Calculated properties

clean Si(001)-2×1, strained by −1.5% in its plane, neutral S atom on Si's site, 2.29 nm² cell; r2SCAN+rVV10; average distance from the sulfur atom in the uppermost atomic layer to the host atoms bonded to it: 2.33 angstrom; avg. S-host bond length (S in atomic layer 2): 2.38 angstrom; mean S–host bond length at a layer-3 site between the dimer rows: 2.47 angstrom; mean S–host bond length in the ninth atomic layer: 2.43 angstrom